iodine (space group No. 5), neutral lattice vacancy (site 3 of 4), 24-site supercell by r2SCAN meta-GGA → total magnetization of the cell 0.961 μB, maximum site-projected spin moment 0.120 μB
ordered MgGe₀.₅Si₀.₅N₂(010) surface (space group No. 31), t_film = 11.4 Å by HSE06 hybrid DFT → electron affinity χ 1.93 eV
zirconium molybdate (space group No. 12), Sc-for-Zr substitution, 1/4 substitution by rVV10 (remark: doubtful: the cells may differ in a second way, such as a distortion that only some of them made, so their differences needn't come from the stated change) → substitution energy E_sub 2.69 eV
VBiSrO₅ (space group No. 2), neutral vacancy on the O sublattice (site 4 of 5), 32-site supercell by HSE06 hybrid DFT → theoretical largest energy gap near the Fermi level 3.027 eV, theoretical gap between the highest occupied and lowest unoccupied levels 3.027 eV
Zn₂Pb₃S₅ (space group No. 8), neutral vacancy on the Pb sublattice (site 3 of 3), 30-atom host supercell, chemical potentials taken from the elemental phases by PET-OMat-S (machine-learned potential) → defect formation enthalpy ΔHf 2.16 eV
ZrAuIn (space group F-43m), (110) surface, 20.4 Å film by BLYP → E_vac − EF 3.75 eV
IrHf₂Si₂ (space group No. 127) by rev-vdW-DF2 → theoretical band-gap energy 0.00 eV
Sb3AsS6 (space group P21/m), Br substituting for S (site 3 of 6), 1 in 24 by HSE06+D3(BJ) → theoretical largest energy gap near the Fermi level 0.823 eV, theoretical gap between the highest occupied and lowest unoccupied levels 0.000 eV
Al₃Rh₂Nb(110) surface (space group No. 123), t_film = 4.2 Å by HSEsol+SOC → density of states within about 0.2 eV of the Fermi energy 0.361 states/eV per atom
2H-WS2 (space group P63/mmc), Li substituting for W, 1 in 8 by SCAN0 (remark: doubtful) → total magnetization of the cell 1 μB
Te₂P₂S (space group No. 12) by rVV10 → a-axis lattice constant 6.667 Å, cell parameter along the b axis 3.836 Å, unit-cell edge length c 9.813 Å, calculated density 4.744 g/cm³, mean distance to the closest neighbouring atom 2.699 Å, mean nearest-neighbour (NN) distance of phosphorus for a coordination number of 6 2.712 Å
ZnCPN (space group No. 43) by DFT (PBEsol) → formation energy per atom 0.24 eV/atom
nickel selenite(100) surface (space group No. 62), t_film = 5.8 Å by r2SCAN meta-GGA (remark: not the ground state) → total magnetic moment per atom 0.40 μB/atom
MgAu2AgAl2 (space group P-3m1), (10-10) surface, 7.8 Å film by BLYP → E_vac − EF 3.98 eV
BiCaBS₄ (space group No. 12) by TASK (remark: doubtful) → orientationally averaged effective hole mass (harmonic average) 0.655 m0
TaTi4Nb4 (space group Fmm2) by HSE06 hybrid DFT → atomic volume 17.5 Å³/atom
HfZr2N (space group Cmc21), (100) surface, 8.0 Å film by r2SCAN+SOC → E_vac − EF 3.07 eV
NiCoY₂B₂N₂ (space group No. 115), neutral antisite Co on the N sublattice, 32-atom host supercell, chemical potentials taken from the elemental phases by HSE06 hybrid DFT (remark: doubtful: it includes the strain energy of another functional's geometry) → defect formation enthalpy ΔHf 5.52 eV
Co₂₁Mn₂B₆ (space group No. 225), Ga-for-B substitution, 1/6 substitution by r2SCAN meta-GGA → a-axis lattice constant 10.58 Å, average distance from the impurity site to the 8 nearest atoms 2.286 Å, per-atom volume change ΔV/V0 5.018 %
Au₂MgCa(110) surface (space group No. 123), t_film = 9.7 Å by HSE06 hybrid DFT (remark: doubtful) → density of states within about 0.2 eV of the Fermi energy 0.298 states/eV per atom
Fe2ZnAl (space group I-4m2), (100) surface, 3.6 Å film by r2SCAN meta-GGA → mean distance to the closest neighbouring atom 2.441 Å, extent of the slab's atomic coordinates along the surface normal 3.383 Å, shortest interatomic distance 2.361 Å
In2Al2AsSb3 (space group P1), (010) surface, 8.8 Å film by HSE12s → electron affinity χ 3.85 eV
strontium copper oxychloride (space group No. 139), neutral vacancy on the Cl sublattice, 35-site supercell by HISS → density of states within about 0.4 eV of the Fermi energy 0.074 states/eV per atom
AlZnPdTi (space group No. 216) by r2SCAN meta-GGA → formation energy per atom -0.54 eV/atom
Cu₂Au₃Pd₃(100) surface (space group No. 71), t_film = 5.9 Å by HSE12 → density of states within about 0.2 eV of the Fermi energy 0.172 states/eV per atom
PtCoSi (space group No. 129) by HSE06 hybrid DFT → density of states within about 0.4 eV of the Fermi energy 0.388 states/eV per atom
ZnRuHf₂ (space group No. 123) by DFT-LDA → density of states within about 0.2 eV of the Fermi energy 0.433 states/eV per atom
Ag₇MgBa₂ (space group No. 115), neutral antisite Mg on the Ba sublattice, 30-atom host supercell, chemical potentials taken from the elemental phases by r2SCAN meta-GGA → defect formation enthalpy ΔHf 1.79 eV
Sn2NiF6, sheet by r2SCAN meta-GGA → maximum site-projected spin moment 1.754 μB
bismuth selenobromide, two-dimensional crystal by HISS (remark: doubtful) → electron affinity χ 4.54 eV
alpha′-Ag3In (space group Pm-3m), Ni substituting for Ag, 16.7% Ni by WC → density of states within about 0.4 eV of the Fermi energy 0.396 states/eV per atom
TaNb2Ag6 (space group R-3m) by PET-OMat-S (machine-learned potential) → atomic volume 17.5 Å³/atom